formula	theory	ΔEv (SrWO4 relative to KLuS2) [eV]	ΔEc (SrWO4 relative to KLuS2) [eV]
I41/a SrWO4(101) on R-3m KLuS2(0001), fit 2	r2SCAN+rVV10 with HSE06 band edges	-2.97	-0.301